Simulation summary

We ran SevenNet-l3i5 (machine-learned potential) on P substituting for Te (next to 3 Cd and 1 Mg) in MgCd5Se3Te3 (space group P3m1) (1 in 9) and found that its substitution energy E_sub is 0.98 eV. When the (10-11) surface of trigonal Te (space group P3121) (5.3 Å film) is calculated with GGA-PBEsol, the average nearest-neighbor distance is 2.697 Å and the geometric slab thickness excluding atomic radii is 5.948 Å. We ran r²SCAN on Si (space group C2/m) and found that its lattice parameter along the a axis is 13.83 Å, its b-axis length is 3.844 Å, its c-axis lattice parameter is 6.334 Å, its crystal density is 2.231 g cm⁻³, its average nearest-neighbor distance is 2.338 Å and its β (conventional cell) is 96.80 degrees. Experimentally, Si (phase not stated) has a density of 2.33 g/cm³ (p+ diffused layer). We ran PBE+U on NbHf2VO8 (space group C222) and found that its magnetic moment per atom is 0.17 Bohr magnetons per atom.